## Pb$_{16}$Ti$_{15}$TcO$_{48}$ in I4mm
r²SCAN results
ρ$_{calc}$: 7.81 g/cm^3
decomposition energy (negative if stable): 6 meV/atom
atomization energy per atom: 5.70 eV per atom
total DOS at the Fermi energy: 0.00 per eV per atom

## Er3O2F5 in Pnma, (010) surface
r2SCAN+rVV10 results
γ$_{surf}$: 0.89 J/m^2

## GdNiGa$_{5}$ in P4/mmm
r²SCAN results
V/N: 17.4 Å³ per atom

## Rb$_{3}$U$_{4}$O$_{12}$ in Im-3m
r²SCAN results
V/N: 16.6 Å³ per atom